[RPBE] Ge diffusion along the (10-12)[1-210] symmetric tilt grain boundary in hcp Ru (remark: the same calculation in r2SCAN missed its lab check): migration barrier of the pair of substitutional Ge and a vacancy on Ru sites (along [1-210]) = 2.07 eV, migration barrier of the pair of substitutional Ge and a vacancy on Ru sites (along [10-1-1]) = 2.54 eV, migration barrier of the Ge interstitial or interstitialcy (along [1-210]) = 0.87 eV